Simulation summary

| crystal | symmetry | case | functional | remark | maximum zone-center phonon frequency (no LO-TO splitting) [cm-1] | lab value |
|---|---|---|---|---|---|---|
| Sc3In3AlN7 | R3m | - | DFT (r2SCAN) | without LO-TO splitting | 663 | - |
| Hf2TiZr6Ag3 | Cmmm | ε_biax = +3% in the (001) plane, all other strains zero | DFT-PBEsol | without LO-TO splitting | 191 | - |
| Ba2AuBi | Fm-3m | - | hybrid DFT (HSE06) | without LO-TO splitting | 84 | - |
| ZrCl3Br | Pmn21 | - | rVV10 | without LO-TO splitting | 401 | - |
| magnesium tungstate (MgWO4) | P21/c | - | DFT (r2SCAN) | without LO-TO splitting | 1047 | MgWO4 (wolframite, P2/c): highest zone-centre phonon 916.8 cm⁻¹ (298 K, highest Raman-active mode, Ag; infrared modes not listed, Raman spectroscopy) |
| Rh4Ga3Ge | P4/mmm | - | DFT-PBEsol | without LO-TO splitting | 240 | - |
| CoAuCu | P3m1 | (11-20)-plane biaxial strain: +2% | MACE-MPA-0 (machine-learned potential) | without LO-TO splitting | 206 | - |
| CaGaSiN | P4/nmm | - | PET-OMAD-S (machine-learned potential) | without LO-TO splitting | 955 | - |
| CrC | Fm-3m | +1.6% biaxial strain in the (110) plane | PET-OMat-S (machine-learned potential) | without LO-TO splitting | 397 | - |
| sodium tetraselenophosphate (Na3PSe4) | Pmn21 | - | DFT (r2SCAN) | without LO-TO splitting | 443 | - |
| Sc3AlSi2 | Immm | +3.38% [100]/[010] shear strain | DFT-PBEsol | without LO-TO splitting | 391 | - |
| Pb2Hg2Se3Te | R3m | - | PBEsol+D3 | without LO-TO splitting | 183 | - |
| Na2NiZnO4 | P2/m | - | DFT (r2SCAN) | without LO-TO splitting | 562 | - |
| ordered HgSe0.75Te0.25 | Cm | - | DFT-PBEsol | without LO-TO splitting | 168 | - |
| TaNi2Si2 | I4/mmm | - | SG4 | without LO-TO splitting | 567 | - |
| MoPt5 | Cmmm | - | DFT-PBEsol | without LO-TO splitting | 202 | - |
| BaNb2O6 | C2/m | -0.8% uniaxial strain along [001] | hybrid DFT (HSE06) | without LO-TO splitting | 877 | - |
| IrC | P63/mmc | - | MACE-MPA-0 (machine-learned potential) | without LO-TO splitting | 137 | - |
| Mg2Al2Te4Se | P-3m1 | - | rVV10 | without LO-TO splitting | 389 | - |
| MgYPt2 | Fm-3m | - | hybrid DFT (HSE06) | without LO-TO splitting | 240 | - |
| SrCa4CdTe6 | C2/m | - | PET-OMAD-S (machine-learned potential) | without LO-TO splitting | 207 | - |
| CaCu2SiS4 | I-42m | - | SevenNet-l3i5 (machine-learned potential) | without LO-TO splitting | 488 | - |
| V3Ag | Cmmm | - | DFT (r2SCAN) | without LO-TO splitting | 265 | - |
| HgZnSeTe | Cc | - | PET-OMAD-S (machine-learned potential) | without LO-TO splitting | 213 | - |